First-principles data

DFT (r2SCAN) gives hexagonal Fe3Sn2Ge (P6/mmm) a sizes of spin moments (with spin-orbit coupling, Fe) of 2.56 μB and a net spin moment (with spin-orbit coupling) of 7.04 μB per formula unit.
r²SCAN+U predicts that cubic Fr2NpCl6 (Fm-3m) has a sizes of spin moments (with spin-orbit coupling, Np) of 2.73 μB and a net spin moment (with spin-orbit coupling) of 2.87 μB per formula unit.
r²SCAN+U gives UP2O7 (P1) a sizes of spin moments (with spin-orbit coupling, U) of 1.58 μB and a net spin moment (with spin-orbit coupling) of 0.95 μB per formula unit.
DFT (r2SCAN) predicts that orthorhombic Mn5Rh6Sb (Immm) has a sizes of spin moments (with spin-orbit coupling, Mn) of 3.89 μB, a sizes of spin moments (with spin-orbit coupling, Rh) of 0.51 μB and a net spin moment (with spin-orbit coupling) of 22.49 μB per formula unit.